Simulation summary

| Formula | Case | Method | Remark | pre-reaction coadsorption energy of the two molecules (negative values indicate binding) [eV] |
|---|---|---|---|---|
| amorphous SiO2 with 4.1 F per nm² | etch step (*O)SiF3 + HF(g) + NH3(g) → *OH + NH3(g) + SiF4(g) (HF breaking the last Si-O back bond, with NH3 as the proton's relay; once the site has reacted with 2 HF), at the Si that starts bonded to F at 1.56, F at 1.57, F at 1.57 and O at 1.60 Å, whose 1.60 Å bond breaks, 1.45 nm² cell | HSE06-D3(BJ)//r2SCAN+rVV10 with a CCSD(T) cluster correction | not checked against measurements; a proton is already shared or passed in the adsorbed state; one patch of a glass that a learned potential made; one site of one small amorphous model; the surface is metastable, as it has a lower form | -1.20 |
| β-Si3N4(0001) surface with 6.0 NH2 groups and 6.0 NH groups per nm² | etch step (*N)2(*NH)Si(OCH3) + HF(g) + H2O(g) → (*N)2SiF(OCH3)···*NH2 + H2O(g) (HF adding across the Si-N back bond (to *NH), with H2O as the proton's relay), 1.50 nm² surface cell | rev-vdW-DF2//r2SCAN+rVV10 | not checked against measurements | -1.33 |